DFT results

- ZrPt₂ (Immm, #71), same cell size and shape as NbPt₂: GGA-PBEsol DOS near EF (about ±0.2 eV) 0.493 states/eV per atom, average band velocity magnitude at EF 6.152 10⁵ m/s
- B8 BeTe: GFN1-xTB (tight binding) cell volume per atom 18 Å³ per atom
- ordered AlAs₀.₄Sb₀.₆ (I-4m2, #119), same cell size and shape as Ga₅As₂Sb₃: r²SCAN mean distance to the closest neighbouring atom 2.564 Å, average distance from the Al site to its 4 nearest neighbors 2.578 Å
- Zr3Pd4As4 (I-42m), on the lattice of Zr3Pd4Sb4: r²SCAN mean distance to the closest neighbouring atom 2.688 Å, average distance from the As site to its 4 nearest neighbors 2.737 Å
- Cd3Be3Se5Te (P3m1): GGA-PBEsol formation enthalpy -0.5 eV/atom
- YHf₂N₃ (P-3m1, #164): GGA-PBEsol resistivity–mean free path product in the basal plane 9.739 10⁻¹⁶ Ω m², product of resistivity and electron mean free path along the c direction 10.98 10⁻¹⁶ Ω m², Poisson's ratio (Voigt–Reuss–Hill average) 0.219, longitudinal sound speed in the polycrystalline material 6.492 km/s, isotropic aggregate VS 3.894 km/s, elastic-constant Debye temperature TD 557.1 K
- SnSSe (I4₁md, #109), uniaxially strained by +1.5% along [110], zero transverse strain: PET-MAD-S 1.6 (machine-learned potential) strain energy per atom 1.069 meV atom⁻¹, applied uniaxial stress (σ > 0 for tension) 0.917 GPa
- CrAu3 (Pm-3m): HSE (remark: not the ground state) theoretical band gap Eg 0.0 eV
- MnCrB₂ (Amm2, #38), same cell size and shape as WCrB₂: PET-OMat-S (machine-learned potential) (remark: without LO-TO splitting) top zone-centre optical mode 711 cm-1
- CdZn2S3 (Cc): GGA-PBEsol cell volume per atom 21 Å³ per atom
- Ta2Co (I4/mcm), -2% biaxial strain in the (110) plane: MS0 (remark: doubtful: the average over energy may be far from the value at the Fermi level itself, and can even change the other way) DOS near EF (about ±0.2 eV) 0.829 states/eV per atom
- Ti2SnS6 (P-3m1): mBEEF theoretical band gap Eg 0.7 eV